Crystal, Space group, System, Theory, Remark, Result
a-In-Zn-O (cation ratio In:Zn = 1:1), -, "Zn atom (bonded to 4 O; 3.92 Å from the defect) at an O vacancy holding one H (charge +1; as H on metal; the missing O was bonded to 2 In and 1 Zn; nearest metals In at 2.0 Å, Zn at 2.1 Å, In at 2.2 Å, In at 3.1 Å and Zn at 3.7 Å)", LAK on r²SCAN geometries, such values missed their lab check; a learned potential made the glass, quadrupole coupling C_Q of ⁶⁷Zn 28.7 MHz
P interstitial in a-W2N, -, "largest interstitial voids as initial sites, relaxed, arithmetic mean over sites", PBEsol on r²SCAN geometries, not checked against measurements; a learned potential made the glass; the glass settled further at some sites, solution energy (against bulk P) -1.03 eV
gaseous Mo(CO)2(CNMe)⁺, -, "doublet, cation of: dicarbonyl(methyl isocyanide)molybdenum", ωB97M-V//ωB97X-D3(BJ), a ground state's spin is unsure, electronic energy of the quartet relative to the doublet 0.13 eV
wurtzite AlN, -, "Al vacancy, total magnetic moment 1 μB for q = -2 and 0 μB for q = -3, metastable configuration at q = -2", HISS, this method missed its lab check, transition level above valence band (-2/-3) 3.33 eV; transition level below conduction band (-2/-3) 3.29 eV
isolated neutral K–Tc diatomic system, -, "lowest potential curve found, separated-atom asymptote set to zero", scalar-relativistic MP2, not checked against measurements, interaction energy (1.3 Å apart) 33.37 eV; interaction energy (1.4 Å apart) 22.08 eV; interaction energy (1.5 Å apart) 14.41 eV; interaction energy (1.6 Å apart) 9.406 eV; interaction energy (1.8 Å apart) 4.317 eV; interaction energy (2 Å apart) 2.343 eV
bare Pt(111) versus amorphous SiO2 with 4.1 OH per nm², -, "initial uptake of tricarbonyl(trimethylenemethane)ruthenium after the inhibitor aniline (100 Pa; a layer with a one-molecule gap in each cell wherever it stays), precursor at 10 Pa", transition-state theory on optB88-vdW//r²SCAN+rVV10 (no better than guessing on published processes), "r2SCAN+rVV10 missed its lab check on sticking probabilities; first steps on ideal surfaces, not a film's selectivity; one patch of a glass that a learned potential made; the limits are for a further step that takes 1 s or no time; the reference surface relaxed to a lower form; the slab has a lower form; this approach missed its lab check on selectivity", lower limit of log10 of the uptake rate on Pt(111) over that on SiO2 (250 °C) 4.7; lower limit of log10 of the uptake rate on Pt(111) over that on SiO2 (350 °C) 4.8; upper limit of log10 of the uptake rate on Pt(111) over that on SiO2 (250 °C) 6.9; upper limit of log10 of the uptake rate on Pt(111) over that on SiO2 (350 °C) 8.7
amorphous InGaZnO4 (a-InGaZnO4), -, "Ga atom (bonded to 5 O; 3.98 Å from the defect) at an O vacancy (charge 0; the missing O was bonded to 1 In, 1 Ga and 1 Zn; nearest metals In at 1.8 Å, Zn at 1.9 Å, Ga at 2.3 Å, In at 2.9 Å and In at 3.5 Å)", DFT (r2SCAN), such values missed their lab check; a learned potential made the glass, quadrupole coupling C_Q of ⁷¹Ga -25.6 MHz; field-gradient asymmetry η 0.56
"aqueous conversion of [TiO(C2F3O2)(OH)(H2O)3] (distorted octahedral, singlet, ligand bound by 1 carboxyl O) to [Ti(C2F3O2)(OH)3(H2O)2] (octahedral, singlet, ligand bound by 1 carboxyl O)", -, "balanced by liquid water; ligand, in any protonation state: trifluoroacetate", ωB97M-V/SMD//B3LYP-D4 with no outer waters, not checked against measurements, standard Gibbs energy change at 25 °C -10.6 kJ/mol
tetragonal O3PbTi, P4mm, "Zr atom occupying a Ti lattice site, dopant-favourable growth limit, (Δμ_Zr, Δμ_Ti) = (-6.26, -5.26) eV with respect to the elements", r²SCAN with HSE06 band edges, not checked against measurements, formation energy with Fermi level at valence band top (charge 0) 0.38 eV; formation energy with Fermi level in mid gap 0.38 eV
"SiOCH model surface of methylated a-SiO2 (2.8 Si-CH3/nm², 1.4 OH/nm²)", -, "reaction O-[C4H12NSi]* + CoCp2 → O-Co(C5H5)* + [C4H12NSi]C5H5 (CoCp2 = bis(cyclopentadienyl)cobalt) at a full inhibitor layer of bis(dimethylamino)dimethylsilane (bound by SiMe2(NMe2)2 + H* → SiC4H12N* + C2H7N; 0.7 per nm²), 1.45 nm² supercell", HSE06-D3(BJ)//r²SCAN+rVV10, "not checked against measurements; from a constrained structure, not a true saddle; its electronic state is in doubt; one patch of a glass that a learned potential made; the slab may have a lower form", transition-state energy (relative to the separated reactants) 3.87 eV; activation barrier (from the adsorbed state) 4.55 eV
OH-terminated a-WO3 (4.1 OH/nm²) as a model for tungsten native oxide, -, "reaction O-H* + Ru(EtCp)(NC4H4) → O-Ru(NC4H4)* + EtCpH (Ru(EtCp)(NC4H4) = (ethylcyclopentadienyl)(pyrrolyl)ruthenium), supercell area 1.46 nm², p_gas = 10 Pa", transition-state theory on r²SCAN+rVV10, this method missed its lab check on sticking probabilities; a lower path may exist; one patch of a glass that a learned potential made; with estimated vibrations, log10 of the prefactor of the reaction from the adsorbed state in s⁻¹ (250 °C) 13.2; log10 of the rate constant of the reaction from the adsorbed state in s⁻¹ (250 °C) -2.0
ligand exchange reaction [Cu(H2O)6]²⁺ + CH5N → [Cu(CH5N)(H2O)5]²⁺ + H2O in water, -, "ligand, in any protonation state: methylamine", ωB97M-V/SMD//B3LYP-D4 with no outer waters, this method missed its lab check; the method's mean absolute error on like measurements is 8.1 log units, log10 of the binding constant at 25 °C 7.3; standard Gibbs energy of reaction at 25 °C -41.8 kJ/mol
bare W(110) versus amorphous Si3N4 with 4.3 NH2 and 4.3 NH per nm², -, "initial uptake of bis(tert-butylimido)bis(dimethylamido)molybdenum after the inhibitor (dimethylamino)trimethylsilane (100 Pa; a full layer wherever it stays), precursor at 10 Pa", transition-state theory on r²SCAN+rVV10 (no better than guessing on published processes), "this method missed its lab check on sticking probabilities; first steps on ideal surfaces, not a film's selectivity; one patch of a glass that a learned potential made; the slab has a lower form; this approach missed its lab check on selectivity; uptake on W(110) may be too low", log10 of the uptake rate on W(110) over that on Si3N4 (150 °C) -23.3; log10 of the uptake rate on W(110) over that on Si3N4 (250 °C) -19.2
gas-phase reaction GaMe3(OH2) → GaMe3 + H2O, -, -, a collision-limit estimate on CCSD(T)//PBE0-D3(BJ), not checked against measurements, log10 of an upper bound on the high-pressure rate constant in s⁻¹ (200 °C) 12.3; log10 of an upper bound on the high-pressure rate constant in s⁻¹ (300 °C) 12.9
clean Cu(100), -, "HfCl4 adsorbed, 1.01 nm² supercell", r²SCAN+rVV10, -, "change in the cell's dipole moment on adsorption (positive if its positive end points outward) -0.13 e Å; change in work function on adsorption 0.18 eV; zero-point correction to the adsorption energy 0.01 eV; harmonic entropy of adsorption (250 °C, 1 bar) -175 J/(mol K)"
C, Fd-3m, "substitutional Cu, neutral charge state, spin moment 3 μB, defect density 1×10²⁰ cm⁻³", r²SCAN + T-matrix and Boltzmann transport, this method missed its lab check; leaves out scattering by the defect's spin or reorientation, mean phonon-defect scattering rate from the force-constant change alone (4 THz) 0.21 ns⁻¹; mean phonon-defect scattering rate from the force-constant change alone (6 THz) 1.2 ns⁻¹; mean phonon-defect scattering rate from the force-constant change alone (8 THz) 4.5 ns⁻¹; mean phonon-defect scattering rate from the force-constant change alone (12 THz) 100 ns⁻¹; mean phonon-defect scattering rate from the force-constant change alone (16 THz) 140 ns⁻¹; mean phonon-defect scattering rate from the force-constant change alone (24 THz) 93 ns⁻¹
a-In-Zn-O (cation ratio In:Zn = 1:2), -, "O atom (bonded to 2 In and 2 Zn; 3.81 Å from the defect) at interstitial H (charge +1; as a hydroxyl; nearest metals Zn at 2.4 Å, Zn at 2.6 Å, Zn at 2.6 Å, In at 2.7 Å and In at 2.8 Å)", DFT (r2SCAN), such values missed their lab check; a learned potential made the glass, quadrupole coupling C_Q of ¹⁷O 2.24 MHz; field-gradient asymmetry η 0.04
reaction MoO2Br2(g) + 3 SiH4(g) → Mo(s) + SiBr2(g) + 2 SiO(g) + 6 H2(g), -, -, rev-vdW-DF2, "this method missed its lab check, putting depositions too far uphill", electronic reaction energy 3.03 eV; reaction free energy with each gas at 1 bar (200 °C) -0.24 eV; reaction free energy with each gas at 1 bar (300 °C) -0.86 eV; reaction free energy with each gas at 1 bar (400 °C) -1.49 eV
clean TiN(100), -, "C atom (bonded to 3 H and C) of intact adsorbed butanal, at a coverage of 0.86/nm²", r²SCAN ΔSCF on r²SCAN+rVV10 geometries, not checked against measurements, "initial-state part of the C 1s shift (relative to C bonded to 3 H and C in gaseous butanal, after adding the adsorbate-free surface's work function) -0.54 eV"
reaction GaFCl2(g) → GaFCl(g) + Cl(g), -, -, B2GP-PLYP-D3(BJ)//ωB97X-D3(BJ), not checked against measurements, bond dissociation energy at 0 K 4.09 eV
"the second intermediate in the aqueous cleavage of the Si-O bond of Si(OH)-O at a corner of the prism Si6O9, on the edge between its two triangles, whose other corners bear H (a cluster model of SiO2) by water (helped by H3PO4)", -, "3 further explicit waters, etchant at 1 mol/L, associative path; at this point: adduct", B3LYP-D4/C-PCM, -, Si-O distance (bond to the leaving group) 1.675 Å
breaking of the B–O bond in the [B(OH)2F-OSiH3]⁻ cluster model of borosilicate glass by aqueous OH⁻, -, "1 M etchant, +3 explicit H2O, dissociative route", ωB97M-V/SMD//B3LYP-D4, this method missed its lab check; the change with temperature is unreliable; continuum solvation is poor at so high a charge, "Gibbs energy barrier at 80 °C (largest rise from the reactants or any minimum reached first) 91.2 kJ/mol; log10 of the Eyring rate per bond in s⁻¹ (80 °C, 1 mol/L of etchant) -0.6"
gas-phase dissociative electron attachment e⁻ + Sc(SiMe3)Cl2 → ScCl2 + SiMe3⁻, -, -, PBE0-D3(BJ)//ωB97X-D3(BJ), not checked against measurements, thermochemical threshold energy at 0 K 1.59 eV
reaction Al(CH3CH(CH2)CH3)2(iPr-amd)* → Al(CH3CH(CH2)CH3)(iPr-amd)* + CH3CH(CH2)CH3* on Al/Co-terminated CoAl(110), -, "iPr-amd: N,N'-diisopropylacetamidinate", RPBE//rev-vdW-DF2, "further bonds break past the saddle; the reactant is unbound in this method, so this means little", activation barrier from the adsorbed reactant 0.07 eV
Sb occupying a single Si vacancy 2.6 Å below the MnP-type RhSi(011) surface with Si termination, -, "shortest axis b, longest axis c", r²SCAN+rVV10 on rescaled rev-vdW-DF2 geometries, the same calculation in rev-vdW-DF2 missed its lab check on pure metals, "substitution energy (Sb taken from gaseous SbH3 minus 3/2 H2, Si returned to solid Si) -0.03 eV; segregation energy (from the like site 4.2 Å deep, negative if this site is favored) -0.08 eV"
Ru, P6_3/mmc, "cleavage along a (0001) plane decorated with N interstitials, 3.95 N atoms/nm² (1 per 4 primitive surface cells), charge-neutral supercell, cleaved between atomic layers 2.13 Å apart, N on the relaxed cleavage surface", DFT (r2SCAN), -, work function (of the face with N) 5.34 eV
"Si(100)-(2×1), with one NH2 and one H on each dimer, and every NH2 on the same side of the row", -, "etch step (*Si)2(*SiH)Si(NH2) + HF(g) + H2O(g) → (*Si)2SiF(NH2) + *SiH2 + H2O(g) (HF breaking the Si-Si dimer bond, with H2O as the proton's relay), 1.18 nm² cell", RPBE//r²SCAN+rVV10, not checked against measurements, "co-adsorption energy of both molecules before reaction (negative if bound) -0.59 eV; reaction energy (from the separated reactants to the separated products) -0.84 eV; reaction energy (from the separated reactants to the adsorbed products, before desorption) -0.92 eV; desorption energy of the gaseous product 0.08 eV"
amorphous In-Ga-Zn oxide (In:Ga:Zn = 1:2:1), -, "O atom (bonded to 3 Ga; 3.26 Å from the defect) at interstitial H (charge -1; as H on metal; nearest metals Zn at 1.6 Å, In at 2.2 Å, Ga at 2.2 Å, Ga at 3.3 Å and Zn at 3.6 Å)", LAK on r²SCAN geometries, such values missed their lab check; a learned potential made the glass; usually not the lowest form at this charge; includes a lasting rearrangement of the glass, quadrupole coupling C_Q of ¹⁷O 4.00 MHz
reaction RhCp(CO)2* → Rh(cyclo[CCHCHCHCH])(CO)2* + H* on Rh(211), -, -, harmonic transition-state theory on optB88-vdW//rev-vdW-DF2, "the same calculation in rev-vdW-DF2 missed its lab check on barriers; the barrier may be too low, as DFT didn't follow the whole path; it probably has a faster way to split", "log10 of the backward rate constant in s⁻¹ (300 °C, per site at unit coverages) 8.8; log10 of the reaction probability per collision from the gas (300 °C) 0.0"
gas-phase reaction Al(CH3CH(CH2)CH3)I2 → AlI2 + CH3CH(CH2)CH3, -, -, optB88-vdW//PBE0-D3(BJ), not checked against measurements, reaction enthalpy at 298 K 292.9 kJ/mol
dissociative electron capture by gaseous CF3COOH to give CF2C(O)OH + F⁻, -, parent molecule: trifluoroacetic acid, PBE0-D3(BJ)//ωB97X-D3(BJ), not checked against measurements, thermochemical threshold energy at 0 K 1.59 eV
P-4m2 phase of Si3Ge with tellurium substituted for 6.25% of its germanium atoms (7.5×10²⁰ dopants per cm³), -, "ordered alloy supercell, periodic charge-neutral doping, pristine r2SCAN lattice constants, SOC not included", LAK on r²SCAN geometries, the same calculation in HSE06 missed its lab check, computed change in the band gap on doping (between the host-like band edges) -0.264 eV